* quartz (silica) in P3221, No. 154, Nb_Si, charge-state-specific ground-state geometry: r2SCAN (remark: not checked against measurements) relaxation volume (charge -1, Fermi level at the valence band top) 20.5 Å³, relaxation volume (charge -1, Fermi level at the conduction band bottom) 5.6 Å³